formula	symmetry	case	theory	remark	result
the reaction SiH2Cl2* → SiH2Cl* + Cl* on Ru/Si-terminated CsCl-type RuSi(110) precovered with 7.2 Cl per nm²	-	0.97 nm² cell	rev-vdW-DF2	this method missed its lab check on clean surfaces' barriers; the saddle has no imaginary mode on a rigid slab; the surface itself rearranges; the layer rearranges into a higher form than its reference, and a lower one may exist; the saddle is mainly another motion than the bond's breaking	E$_{TS}$ − E(separately adsorbed products) 0.57 eV; transition-state energy referenced to the vapour-phase reactant 0.17 eV; change in apparent activation energy relative to the clean surface, both measured from the gas phase 0.93 eV
Ge wet-etch step modeled by Ge-Ge cleavage of the GeH$_{2}$(GeH$_{3}$)-GeH$_{3}$ cluster with HF in water	-	no additional explicit waters, 1 M etchant, direct pathway without adduct formation	ωB97M-V/C-PCM//B3LYP-D4	this method missed its lab check	relative Gibbs energy of the pre-reactive complex (25 °C, separated reactants as zero) 29.7 kJ/mol; TS Gibbs energy relative to the separated reactants at 25 °C (Ge-F formation, Ge-Ge rupture, H transfer) 213.7 kJ/mol; Gibbs free energy of the product complex relative to the separated reactants at 25 °C 7.4 kJ/mol
C$_{2}$H$_{6}$* → 2 CH$_{3}$* on Ir(100)	-	-	RPBE//rev-vdW-DF2	not checked against measurements	surface reaction energy ΔE, each adsorbate in its own cell 0.22 eV
hydroxylated α-Al$_{2}$O$_{3}$(0001), with 15.3 bridging OH per nm²	-	reaction O-GaEt2* + H2O → O-GaEt(OH)* + C2H6 (co-reactant's ligand exchange; following O-H* + GaEt3 → O-GaEt2* + C2H6; the grafted Ga is bonded to one O and one OH of the surface), 1.37 nm² supercell	RPBE//r2SCAN+rVV10	r2SCAN+rVV10 missed its lab check on barriers	barrier height ΔE‡ referenced to the adsorbed reactant state 0.95 eV; ΔE$_{TS}$ (vs. separated reactants) 0.75 eV; transition-state energy relative to the adsorbed products 1.97 eV
3C-SiC	F$\bar{4}$3m	carbon–vacancy defect pair (C$_{Si}$–Va$_{Si}$), 3C polytype, charge -1, Cs symmetry, local vibrational mode: the 3rd highest of 3, mostly of atoms other than the defect's C, in a phonon gap	RPBE at r2SCAN's lattice	its lab check passed, but had no case like this	harmonic vibrational wavenumber 675 cm⁻¹
breaking of the Ti-O bond in a cluster model of TiO$_{2}$, Ti(OH)$_{3}$-OTi(OH)$_{3}$, on reaction with H$_{3}$PO$_{4}$ in the aqueous phase	-	no explicit water beyond the model, etchant concentration 1 mol·L⁻¹, initial binding of the new group at the metal	ωB97M-V/C-PCM//B3LYP-D4	this method missed its lab check; the metal has fewer neighbors than in many solids, so may react far more easily than its film; the metal may hold too few waters; ωB97M-V's barriers on metals are below measured ones; forms with a further bridge, which can be much lower, were left out	ΔG‡ at 25 °C (maximum rise in G from the reactants or any prior minimum) 54.1 kJ/mol; log10 of the per-bond transition state theory rate in s⁻¹ at 25 °C in 1 M etchant 3.3
cubic Y2O3	Ia-3	N on O's site next to N on O's site, in its lowest form at each charge	DD-r2SCAN	depends on the cell's size; its two charges lie on unlike sites or axes; not checked against measurements	transition level ε(4+/3+) measured from the VBM 1.35 eV; shift per unit pressure of the (+4/+3) defect level measured from the valence band edge, E$_{T}$ − E$_{V}$ -16 meV/GPa; pressure coefficient of E$_{C}$ − ε(+4/+3) 45 meV/GPa
reaction Ni(EtCp)* → Ni* + (EtCp)* on Ni/Si-terminated NiSi(010) (axes b < a < c)	-	-	rev-vdW-DF2	this method missed its lab check	activation barrier relative to the adsorbed reactant 0.83 eV
diffusion of Nb along the coincidence interface between Ir(111) and Ti-terminated TiN(111)	-	periodic interface cell with 16:13 surface cells, 13.9° between the lattices, TiN strain 0.8% × 0.8%	DFT-PBEsol	the same calculation in r2SCAN missed its lab check; an idealized interface; metastable, as the host can rebuild around the defect	segregation energy from the Ir lattice interior, most stable bulk site as reference (negative = stable segregation) 0.14 eV
the reaction Si3H8* → SiH3SiHSiH3* + H* on Si-terminated C54-TiSi2(111) precovered with 5.9 I per nm²	-	1.36 nm² cell	optB88-vdW//rev-vdW-DF2	the same calculation in rev-vdW-DF2 missed its lab check on clean surfaces' barriers; the layer has a lower arrangement that the search missed; it binds differently on the clean surface; the clean surface's value is doubtful	change in apparent activation energy relative to the clean surface, both measured from the gas phase 1.33 eV
amorphous In-Ga-Zn oxide (In:Ga:Zn = 5:1:6)	-	O atom (bonded to 2 In and 1 Zn at 1.91 to 2.12 Å), defect-free, quenched sample 7	LAK on r2SCAN geometries	such values missed their lab check; a learned potential made the glass	NQCC C_Q for ¹⁷O 4.95 MHz
m-ZrO$_{2}$	-	yttrium–vacancy defect pair (Y$_{Zr}$–Va$_{O}$), charge 0, spin 1/2, on the O site with 3 Zr at a mean 2.09 Å, about C1 symmetry, nucleus: Zr with 6 O at 2.05 to 2.27 Å, 3.49 Å from the atom with the most spin	DFT-HSE06	not checked against measurements	e²qQ/h (⁹¹Zr) -45.6 MHz; asymmetry parameter η 0.69
substitutional F at the O site in a-InGaZnO with In:Ga:Zn = 1:1:2	-	O site, first shell in the undefected cell: 2 Zn at 1.97, 2.07 Å + 2 In at 2.13, 2.29 Å	DD-PBE0	a learned potential made the glass; not checked against measurements; one site in one model	Fermi level, counted upwards from the conduction band minimum, at which the ion takes two electrons and parts into a neutral O vacancy and a distant ion (charge +1) 0.16 eV
oxygen-transfer redox reaction Pt(PF$_{3}$)$_{3}$(g) + N$_{2}$O(g) → PtO(PF$_{3}$)$_{3}$(g) + N$_{2}$(g)	-	-	PW6B95-D3(BJ)//ωB97X-D3(BJ)	the same calculation in ωB97M-V missed its lab check on transition metals' reaction enthalpies; a species has a lower, rearranged form; strong spin-orbit coupling is left out; a species is a high-lying triplet, not what would really form	ΔH$_{r}$(T = 298 K) 89.3 kJ/mol
amorphous In-Zn-O with In:Zn = 5:1	-	In atom (neighbours O at 2.06, 2.18 and 2.18 Å; H at 1.71 Å; nearest metal In at 3.39 Å; 1.71 Å from the defect) at interstitial H (charge -1; as H on metal; nearest metals In at 1.7 Å, In at 2.5 Å, In at 3.1 Å, In at 3.3 Å and In at 3.4 Å)	DFT-r2SCAN	not checked against measurements; a learned potential made the glass; usually not the lowest form at this charge; includes a lasting rearrangement of the glass; without the cell's charged background, about 0.2 eV higher per unit of positive charge; with the core hole its sign may differ	initial-state contribution to the In 1s binding energy shift from the average over In atoms in the defect-free film 0.17 eV; initial-state In 1s core-level binding energy shift relative to the same atom in the defect-free structure -0.22 eV
interstitial Si near the interface of Si4O5N2 on Si(001)	-	1.6 Å into the Si from interface 1, bonded to 5 Si at charge +2, bonded to 4 Si at charge -1	TASK	one site in one model; one charge is only metastable; the defect moves or rebonds away from this site; its depth differs with its charge; the same calculation in HSE06 missed its lab check	ε(+2/+1) − E$_{VBM}$, Si -0.20 eV
Ti(HCl)(NH2)CpCl2 adsorbed on N/Ti-terminated TiN(100)	-	-	rev-vdW-DF2	some starts fell apart, so it may be short-lived	d_Ti–C of the adsorbed species 2.40 Å
Mo	Im$\bar{3}$m	Sb substituting for Mo at a ⟨100⟩ edge dislocation, dislocation with b = ⟨100⟩ lying along ⟨011⟩ in the (011) slip plane, defect–image distance 8.9 Å along the line	DFT-PBEsol	-	nearest-neighbor distance of Sb in the bulk 2.77 Å; Löwdin atomic charge on Sb (bulk) 0.05 e
cubic diamond (C)	-	germanium–carbon defect pair (Ge$_{C}$–C$_{i}$), charge +1, spin 1/2, about C1 symmetry, nucleus: C with 3 C at 1.52 Å and 1 Ge at 1.81 Å, 4.12 Å from the atom with the most spin	PBEsol on HSE06 geometries	-	carbon-13 contact hyperfine coupling 11.7 MHz; dipolar ¹³C hyperfine coupling constant T (A∥ = a$_{iso}$ + 2T) 2.94 MHz; local spin population from Voronoi analysis 0.022 electrons
(10$\bar{1}$0)-oriented β-phase Si$_{3}$N$_{4}$, starting from a bare surface, with 4.5 adsorbed H per square nanometer	-	1.32 nm² surface cell	r2SCAN+rVV10	a rebuilt layer, which a real surface needn't reach	Q$_{Bader}$ (mean) of added H bound to 1 Si -0.71 e; mean H-Si bond length for added H bonded to 1 Si 1.475 Å
second transition state (TS2) for breaking the Si-N bond of the Si3N4 model cluster SiF$_{3}$-NHSiH$_{3}$ with OH⁻(aq)	-	2 further explicit waters, etchant at 1 mol/L, associative path; at this point: H transfer	B3LYP-D4/C-PCM	-	distance between the central Si and the leaving N 1.917 Å; magnitude of the imaginary vibrational frequency 833 cm⁻¹
reactant complex (RC) of the protolysis BBr$_{3}$(g) + CH$_{3}$C(O)OH(g) → BBr$_{2}$OC(CH$_{3}$)(O)(g) + HBr(g)	-	calculated as a singlet	ωB97X-D3(BJ)	-	S$_{rel}$ (298 K, 1 bar, separated reactants as zero) -169.5 J/(mol K); overall charge on the first reactant's atoms by Hirshfeld (stockholder) partitioning -0.37 e
O vacancy with 2 N in place of 2 O beside it near the interface of orthorhombic Hf0.5Zr0.5O2(100) on amorphous Al2O3	-	at a depth of 0.0 Å in amorphous Al$_{2}$O$_{3}$ from interface 1	HISS	one site in one model; a metastable level in HSE06; involves a charge at which two N have bonded as N2 or its anion; the defect moves or rebonds away from this site; a nearby site is lower; a lower state of another sort isn't counted; includes a wider rearrangement of the stack; its depth differs with its charge; the same calculation in HSE06 missed its lab check	defect charge transition energy (+6/+5) above the valence band edge of orthorhombic Hf$_{0.5}$Zr$_{0.5}$O$_{2}$ 3.11 eV
amorphous Ga-Zn-O with Ga:Zn = 5:1	-	Ga atom (bonded to 5 O at 1.89 to 2.10 Å), defect-free, melt-quenched sample 7	LAK on r2SCAN geometries	such values missed their lab check; a learned potential made the glass	⁷¹Ga C_Q -20.6 MHz
gaseous RhH(Me-amd)(OH)(CO)2	-	Me-amd: N,N'-dimethylacetamidinate	ωB97X-D3(BJ)	a species has a lower, rearranged form	μ 1.30 D
amorphous ZrSiO4	-	reaction Si-O + H2 → Si-H + H-O of one molecule with one Si-O bond, at one 1.61 Å bond picked for a low transition state, with the attacked Si bonded to 4 O, and the leaving O to 1 Si and 1 Zr at an angle of 126° to the bond, in the product	r2SCAN+rVV10	a learned potential made the glass; the attacked bond doesn't fully break	Bader charge on the attacked Si atom 3.15 e; leaving O Bader charge -1.39 e; Bader charge on the attacking H atom of the molecule -0.68 e; Bader effective charge of the H atom that undergoes transfer 0.65 e
Ti	P6$_{3}$/mmc	interstitial helium (He$_{i}$) diffusion	PBEsol on rescaled r2SCAN geometries	not checked against measurements	activation barrier for 3D migration neglecting zero-point vibrational energy 0.37 eV; ZPE-corrected 3D migration barrier (ZPE from r2SCAN) 0.31 eV
aluminum (100) surface, bare before adsorption, with 6.3 × 10¹⁴ Br atoms/cm² adsorbed	-	removal of one surface atom as AlBr(g), 1.27 nm² surface cell	rev-vdW-DF2//r2SCAN+rVV10	not checked against measurements; a rebuilt layer, which a real surface needn't reach; an upper bound	lowest-energy removal cost among the sites examined, any ligands taken off the surface 2.00 eV
the aqueous cleavage of the Si-H bond of Si-H on the dimer of a nine-atom cage cut from Si(100) and capped with H (a cluster model of silicon) by NH2O⁻	-	3 further explicit waters, etchant at 1 mol/L, associative path	LC-ωPBE-D3(BJ)/SMD//B3LYP-D4	this method missed its lab check	relative Gibbs energy of the pre-reactive complex (25 °C, separated reactants as zero) 23.3 kJ/mol; free energy of the Si–O bond-forming transition state TS1 relative to the isolated reactants at 25 °C 31.0 kJ/mol; Gibbs free energy change for forming the intermediate adduct from the separated reactants at 25 °C 18.8 kJ/mol; Gibbs free energy ΔG at 25 °C of the second transition state, in which the Si–H bond breaks and hydrogen is transferred, referenced to infinitely separated reactants 83.4 kJ/mol; Gibbs free energy of the product complex relative to the separated reactants at 25 °C -30.6 kJ/mol
exchange reaction TiH$_{3}$F(g) + SiH$_{4}$(g) → TiH$_{4}$(g) + SiH$_{3}$F(g)	-	-	PW6B95-D3(BJ)//ωB97X-D3(BJ)	not checked against measurements	ΔH$_{r}$(T = 298 K) 122.7 kJ/mol
Re(0001) with 5.7 Cl/nm² on the terrace	-	etch step *ReO3 + *Cl → ReO3Cl(g) (the Re is an adatom, and takes Cl from the terrace), 1.05 nm² surface cell	RPBE//r2SCAN+rVV10	not checked against measurements; a higher saddle may lie on the way	activation barrier 1.33 eV; E$_{TS}$ − E$_{products}$(ads) 0.64 eV; overall activation barrier including product desorption (maximum energy increase from any state to a subsequent one) 1.64 eV
added Ni atom in a-Si:H (H content 10 at.%)	-	charge q = -1, E$_{F}$ − E$_{VBM}$ = E$_{g}$/2, mean of the per-cell minimum-energy sites	DFT-r2SCAN	not checked against measurements; a learned potential made the glass; the glass settled further in some cells	insertion energy relative to bulk Ni -0.14 eV; solution energy relative to a free Ni atom -4.73 eV